## Mg3TeO6 (magnesium orthotellurate) [#148]
HSE06 results
computed band gap: 5.10 eV

## MgSnAsP [#24]
G0W0 from r2SCAN (with r2SCAN's spin-orbit coupling added) results
computed least direct gap by G0W0 with spin-orbit coupling: 1.79 eV
computed excess of the least direct gap over the band gap by G0W0 with spin-orbit coupling: 0.00 eV

## NaInSn2 [#19], start: r²SCAN
GW (G0W0 from r2SCAN) results
computed band gap: 0.48 eV

## AgCd2GaTe4 [#8]
HSE06 with spin-orbit coupling where it matters, over all directions results
mean electron mass: 0.11 m_e

## MgGaF5 [#15]
an optimally tuned hybrid (PBE-based) results
tuned share of exact exchange at short range: 45.4 %
spread of the Wannier function that it's tuned on: 0.58 Å²

## YAl2N3 [#36]
r²SCAN results
density: 4.12 g/cm³
energy above competing phases: 99 meV/atom
cohesive energy: 5.92 eV/atom

## TmAgTe2 [#164]
HSE06 results
remark: 4f levels left out
computed band gap: 1.18 eV

## MgUF6 [#225]
HSE06 results
computed least direct gap: 3.61 eV